Calculated properties

orthorhombic YSc2Au (Immm, orthorhombic) by r²SCAN => average volume per atom 24 Å^3/atom